Simulation summary

Crystal  Symmetry  Case  Method  Remark  CBM effective mass [m₀]
ordered Mg₀.₅Cd₀.₅S₀.₅Se₀.₅  #156  P = 1.5 GPa  WC  -  0.16
ordered Mg₀.₅Hg₀.₂₅Zn₀.₂₅S  #121  -  PBEsol+U  -  0.19
CaZn₅S₄Te₂  #156  -  DFT-r2SCAN  -  0.20
SbScS₂Te  #8  -  AK13  -  1.16
Cs₂ZnF₄  #139  -  DFT-HSE06  -  0.45
MgAg₂SiS₄  #111  -  DFT (LDA)  -  0.34
ordered CsK₀.₅Rb₀.₅Se  #115  -  DFT-PBEsol  -  0.32
Rb₂TeBr₄  #139  -  DFT (LDA)  doubtful  0.55
SrSn₅Te₆  #12  -  rev-vdW-DF2  -  0.13
MgHfIrTl  #216  -  PBEsol+D3(BJ)-ATM  -  1.06
ordered In₀.₂Ga₀.₄Al₀.₄As  #44  -  DFT-PBEsol  -  0.05
AgGaGeSe₄  #82  -  WC  -  0.11
CsRbLi4Sb2  Pmm2  -  TASK  doubtful  0.37
Cd4SSeTe2  Cm  -  r²SCAN+D3(BJ)-ATM  -  0.10
Cs₃Bi₃Te₂SSe₃  #8  -  rMS-RPBEl  -  0.20
SrMg5As4  P-3m1  -  DFT-PBEsol  -  0.37